Computed values

[r2SCAN meta-GGA] Sc₆TaO₁₂ (112̄0) [R3̄], 9.2 Å thick layer: mean distance to the nearest neighbour = 1.946 Å, distance between the film's outermost nuclei = 8.346 Å, shortest distance between two atoms = 1.502 Å
[DFT (PBEsol)] Cr₂FeAl (110) [F4̄3m], 4.0 Å thick layer (remark: doubtful): mean distance to the nearest neighbour = 2.275 Å, distance between the film's outermost nuclei = 2.617 Å, shortest distance between two atoms = 2.194 Å
[r2SCAN meta-GGA] PtAl4Si [R-3m], (10-10) surface, 3.7 Å film: mean distance to the nearest neighbour = 2.462 Å, distance between the film's outermost nuclei = 2.798 Å, shortest distance between two atoms = 2.397 Å
[r2SCAN meta-GGA] RbMnVBr6 [P312], (11-20) surface, 13.3 Å film: mean distance to the nearest neighbour = 2.613 Å, distance between the film's outermost nuclei = 12.66 Å, shortest distance between two atoms = 2.360 Å